Calculated properties

| compound | case | theory | remark | result |
|---|---|---|---|---|
| amorphous InGaZnO₄ surface carrying 6.9 × 10¹⁴ OH/cm² | band of the skeletal bend at N bonded to two C and Si (mixed with the skeletal bend at Si bonded to two C, N and O; one mode per cell) at the reacting site before the step O-H* + O-SiMe2(NMe2)* → (O)2SiMe2* + HNMe2 (earlier: SiMe2(NMe2)2 binds at O-H and loses NMe2 as HNMe2), simulation cell of 1.2 nm² | DFT (PBEsol) | not checked against measurements; one small patch, and a learned potential made the glass | infrared intensity (per cell, field normal to the surface) 7.4 km/mol |
| first transition state for Ga-N bond cleavage by F⁻ in the GaN cluster model GaF₂(H₂O)-NHGa(OH)₂(H₂O) in water | 3 further explicit waters, etchant at 1 mol/L, a path on which the metal first binds the new group; at this point: Ga-F forms | B3LYP-D4/C-PCM | - | Ga-N distance (bond to the leaving group) 1.955 Å; magnitude of the imaginary frequency 71 cm-1; Ga-F distance (forming bond) 2.825 Å; angle between the forming bond and the bond to the leaving group 77 degrees |
| cubic Y₂O₃ | Si incorporated on the Y sublattice paired with a H interstitial (Si_Y–Hᵢ), charge +1, spin 1/2, on the Y site with 6 O at a mean 2.28 Å, about C1 symmetry, nucleus: H with 1 O at 1.00 Å and 2 Y at 2.64 to 2.71 Å, part of the defect, 2.1 Å from the atom with the most spin | PBEsol on HSE06 geometries | this charge is never the stable one | isotropic ¹H hyperfine coupling a 1.45 MHz; axial ¹H hyperfine coupling b (A∥ = a + 2b) 30.2 MHz; net spin on the atom (in its Voronoi cell) 0.237 electrons |
| V_O–F complex near the m-HfO₂(001)/a-SiO₂ interface | 1.5 Å from interface 1 in m-HfO₂ | HSE06 hybrid DFT | one site in one model | net spin moment (charge state -1) 0.00 μB; length of the F atom's shortest bond, to Hf (charge state -1) 2.146 Å; intrinsic atomic orbital (IAO) charge of the F atom (charge state -1) -0.50 e |